Calculated properties

Ba2LaRuO6 [R-3], Rb substituting for Ba, 1 in every 6 substituted by PBEsol (remark: not the ground state) -> calculated HOMO-LUMO gap 0.000 eV